Computed values

NiNbO3F in No. 9 was studied in r2SCAN+U, where its net spin moment equals 0.00 μB/atom.
L21 Rh2MnAl was studied in r2SCAN, where its net spin moment equals 0.00 μB/atom.
Ti2Nb7Se in No. 12 was studied in r2SCAN, where its net spin moment equals 0.08 μB/atom.
Within r2SCAN, GdFeC2 in No. 38 (remark: the magnetic order is undecided) is found to have a net spin moment of 0.00 μB/atom.
(P4NHS4)(NH3) in No. 1 was studied in r2SCAN+D4, where its net spin moment equals 0.00 μB/atom.
Within r2SCANh, lithium metaarsenate in No. 161 is found to have a net spin moment of 0.00 μB/atom.
TmHf3Ni4 in No. 6 was studied in r2SCAN (remark: 4f moments left out), where its net spin moment equals 0.00 μB/atom.
Within r2SCAN, Rb2AgRhF6 in Fm-3m is found to have a net spin moment of 0.00 μB/atom.
Within r2SCAN, CePt4Al4 in No. 67 is found to have a net spin moment of 0.00 μB/atom.
Within HSE06, calcium carbonate in No. 154 is found to have a net spin moment of 0.00 μB/atom.
Within PBE, YTa4B4 in Immm is found to have a net spin moment of 0.00 μB/atom.
Within r2SCAN, RbBiClF6 in No. 2 is found to have a net spin moment of 0.00 μB/atom.
V2Pt3 in No. 25 was studied in r2SCAN+D4 (remark: the magnetic order is undecided), where its net spin moment equals 0.19 μB/atom.
NaNiInF6 in No. 149 was studied in r2SCAN+U (remark: the magnetic order is undecided), where its net spin moment equals 0.22 μB/atom.
Within r2SCAN, LiFe(PO4)(OH) in P-1 is found to have a net spin moment of 0.00 μB/atom.
EuBeCl4 in No. 141 was studied in r2SCAN, where its net spin moment equals 1.17 μB/atom.